Simulation summary

Task: estimate the PBE+D3(BJ) result for MoNbSe4 [P-6m2] (at 8 GPa).
Answer: average volume per atom 18 Å^3/atom

Task: estimate the DFT-LDA result for a 2D sheet of ZrSSe (+1% biaxial strain in its plane).
Answer: electron effective mass m* 0.42 m₀

Task: estimate the PET-OMat-S (machine-learned potential) result for CdMnSeTe [R-3m] (remark: doubtful: it relaxed to a cell whose proportions differ from the given one's by over 8%).
Answer: E_f -0.3 eV atom⁻¹

Task: estimate the DFT (PBEsol) result for Nb2MoSi6 [C222] (-0.75% biaxial strain in the (001) plane).
Answer: average volume per atom 14 Å^3/atom

Q: What does r2SCAN meta-GGA give for HfZrTiO6 [P3m1]?
A: The unit-cell parameter a is 3.541 Å, the c-axis length is 8.539 Å, the calculated density is 7.407 g cm⁻³ and the average distance from each atom to its closest neighbor is 2.113 Å.

Task: estimate the PET-OMat-S (machine-learned potential) result for Cs6CdZnCl10 [I-42m].
Answer: bulk elastic modulus 10 GPa

Task: estimate the DFT (PBEsol) result for YSc2InAs4 [I4/mmm].
Answer: theoretical VBM–CBM gap 0.0 eV

Task: estimate the DFT (PBEsol) result for MnFe3Ni3Co [Pmm2].
Answer: net magnetic moment μ 1.7 μB/atom